Simulation summary

amorphous Si4O5N2, reaction Si-O + H2 → Si-H + H-O of one molecule with one Si-O bond, at one 1.63 Å bond picked as typical, with the attacked Si bonded to 2 O and 2 N, and the leaving O to 2 Si at an angle of 152° to the bond, at the transition state / r²SCAN+rVV10 (remark: a learned potential made the glass; the highest of 2 saddles) / net Bader charge of the silicon atom under attack 3.13 e / Bader effective charge of the departing O atom -1.54 e / partial charge (Bader) on the attacking H of the molecule -0.60 e / transferred-H Bader charge 0.56 e
the reaction NH3* + F* → NH2* + HF* on Ru(0001) precovered with 11.8 F per nm², 1.02 nm² cell / rev-vdW-DF2 (remark: this method missed its lab check on clean surfaces' barriers) / energy barrier measured from the isolated adsorbed reactants 1.61 eV
amorphous phase of In-Ga-Zn-O with 3:2:1 cation stoichiometry, O atom (bonded to 1 In, 1 Ga and 1 Zn; 3.20 Å from the defect) at an O vacancy (charge +2; the missing O was bonded to 1 Ga and 3 Zn; nearest metals Zn at 2.4 Å, Zn at 2.5 Å, Zn at 2.6 Å, Ga at 2.7 Å and In at 3.1 Å) / r2SCAN meta-GGA (remark: such values missed their lab check; a learned potential made the glass) / C_Q(¹⁷O) 3.94 MHz / quadrupole asymmetry parameter η 0.80
the aqueous oxidation of the Si-Si bond of SiH3-SiH3 (a cluster model of silicon) by H2O2, 1 further explicit water, etchant at 1 mol/L, one-step oxidation / ωB97M-V/C-PCM//B3LYP-D4 (remark: this method missed its lab check; the change with temperature is unreliable) / common logarithm of the transition-state theory (TST) rate per bond per second in 1 molar etchant at 80 °C -9.7
Ta adatom on Mo(211) / r²SCAN+rVV10 (remark: the slab's magnetism may be an artefact) / distance to the closest Mo atom at the transition state for the easiest surface hop 2.41 Å / elevation above the unadsorbed surface's outermost atom at the activated state of the easiest hop 1.10 Å / Bader charge in the transition state (TS) of the easiest hop 0.23 e / unsigned Hirshfeld spin moment of the adatom in the transition state for the easiest hop 0.05 Bohr magnetons
the gas-phase dissociative ionization e⁻ + LaH(OEt)2 → LaH(OEt)⁺ + OEt + 2 e⁻ / r²SCAN-D4//ωB97X-D3(BJ) (remark: not checked against measurements; a structure keeps a stray imaginary mode) / thermochemical threshold at 0 K 9.62 eV
(0001) face of beta-Si3N4 carrying 6.0 NH2 sites and 6.0 NH sites per nm², band of the Si-N stretch of NH2 bonded to Si (mixed with the motion of the slab's own bonds; one mode per cell) at the reacting site before the step N-H* + SiHCl3 → N-SiHCl2* + HCl, simulation cell of 1.5 nm² / rev-vdW-DF2 / avg. bond length (stretching bonds) 1.741 Å
dissociative electron attachment to HfCl3N(SiMe3)2 in the gas phase yielding the HfCl3⁻ anion and the neutral •N(SiMe3)2 radical, hmds: bis(trimethylsilyl)amido / r²SCAN-D4//ωB97X-D3(BJ) (remark: not checked against measurements) / thermochemical threshold at 0 K 3.68 eV
individual oxygen adatom on the surface of monolayer 1T-PtSe2 / HSE06//r²SCAN+rVV10 (remark: the same calculation in r2SCAN+rVV10 missed its lab check on barriers) / adatom migration barrier for hopping in the most favourable direction 1.364 eV
amorphous In-Ga-Zn oxide (In:Ga:Zn = 5:1:6), In atom (bonded to 5 O; 2.95 Å from the defect) at interstitial H (charge +1; as a hydroxyl; nearest metals Zn at 2.4 Å, Ga at 2.5 Å, In at 2.7 Å, In at 2.7 Å and In at 3.0 Å) / LAK on r²SCAN geometries (remark: such values missed their lab check, which had only other elements; a learned potential made the glass; includes a lasting rearrangement of the glass) / quadrupole coupling constant C_Q of ¹¹⁵In 260 MHz
amorphous In-Ga-Zn oxide (In:Ga:Zn = 2:1:3), O atom (bonded to 2 In and 1 Ga at 1.87 to 2.15 Å), defect-free, quenched sample 5 / LAK on r²SCAN geometries (remark: such values missed their lab check; a learned potential made the glass) / C_Q(¹⁷O) 4.12 MHz
Si, interstitial Ni atom paired with S on a lattice site (Ni_{i}–S_{Si}), charge +1, spin 1/2, about C1 symmetry, nucleus: Si with 4 Si at 2.35 to 2.36 Å, 4.64 Å from the atom with the most spin / r²SCAN on HSE06 geometries (remark: the isotropic part lacks core polarization) / ²⁹Si Fermi contact term -33.6 MHz / ²⁹Si anisotropic hyperfine parameter b (with A∥ = a + 2b) -2.65 MHz
an NbOI2-type monolayer of TaOClBr (Cl above, Br below), relaxed from a polar start / DFT-LDA (remark: the same calculation in r2SCAN+rVV10 missed its lab check; it has no polar well) / chain-axis polar displacement of the metal ions 0.000 Å
Pt (space group Fm-3m), type A step (close-packed edge, {100}-type riser) between (111) terraces, no reconstruction, monolayer-high, from the (335) vicinal surface with 8.8 Å wide terraces / r²SCAN+rVV10 on rescaled PBEsol geometries (remark: run without spin, though a magnetic state lies lower; such dipoles came out smaller than the few measured ones) / step dipole per period along the edge (positive values lower the work function) 0.071 D
diffusion of the N self-interstitial along the Σ17 (410)[001] symmetric tilt grain boundary in rock-salt TiN / RPBE (remark: not checked against measurements) / E_seg relative to the same defect in bulk TiN (negative = bound) -4.20 eV
elementary step CHCHCHCC* → CHCHCH* + C2* over Al/Cu-terminated η2-CuAl(001) with lattice axes ordered b < c < a / optB88-vdW//rev-vdW-DF2 (remark: not checked against measurements; the surface itself rearranges) / ΔE_rxn (species adsorbed separately) 0.32 eV
bare (110)-oriented NiAl surface, ordered monolayer of the phosphonic acid C4H11O3P (R-PO(OH)2 → RPO3* + H2, R = butyl), 3.46 × 10¹⁴ molecules/cm², 2 per cell / rev-vdW-DF2 (remark: this kind of calculation missed its lab check; such changes were mostly too negative; the molecules pull a cation off the surface, and may etch it) / WF shift vs. uncoated substrate -1.74 eV
A-type La2O3, vacant O site paired with La-site Zr (VO–ZrLa), charge +1, on the O site with 6 La at 2.73 Å, atom: Zr with 5 O at 2.05 to 2.23 Å, part of the defect / r2SCAN meta-GGA / QTAIM atomic charge of Zr in the ground state 1.88 e
a-In-Ga-O (cation ratio In:Ga = 1:1), O atom (bonded to 1 In and 2 Ga; 2.75 Å from the defect) at interstitial H (charge +1; as a hydroxyl; nearest metals Ga at 2.4 Å, Ga at 2.4 Å, In at 2.8 Å, In at 2.9 Å and Ga at 3.0 Å) / r2SCAN meta-GGA (remark: such values missed their lab check; a learned potential made the glass; includes a lasting rearrangement of the glass) / C_Q(¹⁷O) 5.54 MHz / quadrupole asymmetry parameter η 0.69
4H-SiC, Si-site Sc paired with Si-site Al (ScSi–AlSi), charge-state-specific ground-state geometry / HSE06 hybrid DFT (remark: the spin is unsure; not checked against measurements) / (0/-1) charge transition level above the VBM at -1.5% hydrostatic volume change 0.363 eV / (0/-1) charge transition level above the VBM at +1.5% hydrostatic volume change 0.340 eV / thermodynamic transition level ε(0/-1) relative to the valence band maximum under -2% biaxial strain in the (001) plane 0.307 eV / thermodynamic transition level ε(0/-1) relative to the valence band maximum under +2% biaxial strain in the (001) plane 0.237 eV / ε(0/-1) − E_VBM for the lowest-energy orientation under [100] uniaxial stress at -1% strain 0.292 eV / ε(0/-1) − E_VBM for the lowest-energy orientation under [100] uniaxial stress at +1% strain 0.310 eV
hydroxylated m-ZrO2(001) with 7.5 bridging OH/nm², band of the antisymmetric Zr-O stretch of O bonded to Hf and two Zr (mixed with the skeletal bend at Hf bonded to three Cl and three O; one mode per cell) at the reacting site after the step O-H* + HfCl4 → O-HfCl3* + HCl, simulation cell of 1.1 nm² / DFT (PBEsol) (remark: not checked against measurements; the product may have lower forms; less sure, as it couples to atoms that were held; rough, from few k-points) / total in-plane IR intensity per cell (both components added) 230 km/mol
cyclo[CH2CH2CH2CHCH] adsorbed on Hf/N-terminated HfN(100) / r²SCAN+rVV10//rev-vdW-DF2 (remark: the same calculation in rev-vdW-DF2 missed its lab check on binding energies) / Gibbs free energy change on adsorption (harmonic) at 200 °C and 10 Pa -0.34 eV / Gibbs free energy change on adsorption (harmonic) at 300 °C and 10 Pa -0.06 eV / Gibbs free energy change on adsorption (harmonic) at 400 °C and 10 Pa 0.21 eV
zinc-blende SiGe (space group F-43m), Si-site Ag (AgSi), an ordered alloy, charge -1, spin 1, about C3v symmetry, nucleus: Si with 4 Ge at 2.37 to 2.41 Å, 3.9 Å from the atom with the most spin, mean of 3 alike / DD-PBE0 on HSE06 geometries (remark: the ground state is unsure) / net unpaired spin inside the atomic Voronoi polyhedron 0.015 electrons
a-Ga-Zn-O (cation ratio Ga:Zn = 1:2), Ga atom (bonded to 4 O; 3.22 Å from the defect) at interstitial H (charge +1; as a hydroxyl; nearest metals Zn at 2.3 Å, Zn at 2.4 Å, Ga at 2.6 Å, Zn at 2.7 Å and Zn at 3.1 Å) / r2SCAN meta-GGA (remark: not checked against measurements; a learned potential made the glass; includes a lasting rearrangement of the glass; without the cell's charged background, about 0.2 eV higher per unit of positive charge; with the core hole its sign may differ) / initial-state ΔBE(Ga 1s) vs. the Ga mean in the defect-free film 0.61 eV / Ga 1s BE shift (initial state only, same atom, defective minus pristine) 0.12 eV
amorphous-phase GeSe2, reaction Ge-Se + HF → Ge-F + H-Se of one molecule with one Ge-Se bond, one bond selected for low E_TS, r = 2.44 Å, CN(attacked Ge) = 2 Se, CN(leaving Se) = 2 Ge, θ(Ge–Se–Ge) = 94° / PBE0-D3(BJ) on r²SCAN+rVV10 geometries (remark: the same calculation in r2SCAN+rVV10 missed its lab check on reaction energies; a learned potential made the glass; the attacked bond doesn't fully break) / overall reaction energy from the free gas molecule and guest-free glass to the product (negative if downhill) 0.23 eV
monoclinic Ga2O3, Ga-site Hf paired with Ga-site Ca (HfGa–CaGa), charge-state-specific ground-state geometry / HSEsol (remark: not checked against measurements) / relaxation volume ΔV_rel of the 0 charge state 19.9 Å^3 / formation energy sensitivity to equibiaxial tensile strain in the (001) plane for the defect with charge 0, ∂E_form/∂ε -339 meV/% / dE_f/dε (uniaxial stress ∥ [100], tensile ε > 0, q = 0) -72 meV/%
saddle point for the gas-phase WCl2I3 + HI → WClI4 + HCl protonolysis reaction, reaction path with 2S+1 = 2 / ωB97X-D3(BJ) / length of the forming H–Cl bond 1.70 Å / BO_Mayer(H–Cl) of the forming bond 0.31
amorphous phase of In-Ga-Zn-O with 1:3:2 cation stoichiometry, Zn atom (bonded to 4 O at 1.94 to 2.15 Å), pristine, quenched model 8 / r²SCAN with semicore states (remark: such values missed their lab check; a learned potential made the glass) / ⁶⁷Zn C_Q 23.8 MHz
single Ta_Ti substitutional defect in the first atomic layer of C54-TiSi2(131) with mixed Si/Ti termination, lattice parameters a < b < c / BEEF-vdW on rescaled rev-vdW-DF2 geometries (remark: the same calculation in rev-vdW-DF2 missed its lab check on pure metals) / substitution energy E_sub (Ta on the Ti site, elemental solid reference states) 0.84 eV / segregation energy relative to the equivalent site 4.6 Å below the surface (negative if this site is favored) 0.67 eV
zinc-blende GaAs (space group F-43m), S on As's site next to a vacancy of Ga, charge 0, spin 1, about Cs symmetry, nucleus: As with 3 Ga at 2.44 to 2.47 Å, 3.61 Å from the atom with the most spin / HSE06 hybrid DFT (remark: the ground state is unsure; the isotropic part lacks core polarization; in a test radical the isotropic part was over 25% off the all-electron value) / ⁷⁵As isotropic hfcc 267 MHz / axial component T of the As-75 hyperfine tensor (A∥ = a_iso + 2T) 46.3 MHz
HCl-induced Nb–N bond rupture in the oxidized niobium nitride surface model NbO(OH)2-NHNbO(OH)2 under aqueous conditions, 3 additional explicit water molecules, 1 M preassociated etchant, incoming ligand binds to the metal first / PBE0-D3(BJ)/SMD//B3LYP-D4 (remark: this method missed its lab check; includes the metal's uptake of water; the metal may hold too few waters; forms with a further bridge, which can be much lower, were left out) / free energy of the pre-reaction complex with respect to the isolated reactants at 25 °C -71.0 kJ mol⁻¹ / intermediate free energy referenced to the free reactants (bond not yet broken, entering group other than water bonded to the metal, 25 °C) -75.2 kJ mol⁻¹ / free energy of the second transition state (Nb–N bond breaking and hydrogen transfer) with respect to the isolated reactants at 25 °C -44.1 kJ mol⁻¹ / Gibbs free energy change from the separated reactants to the product complex at 25 °C -121.9 kJ mol⁻¹
In2O3 with an amorphous structure, In atom (bonded to 4 O; 3.18 Å from the defect) at interstitial H (charge +1; as a hydroxyl; nearest metals In at 2.7 Å, In at 2.7 Å, In at 2.7 Å, In at 3.2 Å and In at 3.8 Å) / r2SCAN meta-GGA (remark: not checked against measurements; a learned potential made the glass; the structure isn't a minimum in HSE06; without the cell's charged background, about 0.2 eV higher per unit of positive charge; with the core hole its sign may differ) / initial-state ΔBE(In 1s) vs. the In mean in the defect-free film -0.02 eV / In 1s BE shift (initial state only, same atom, defective minus pristine) 0.17 eV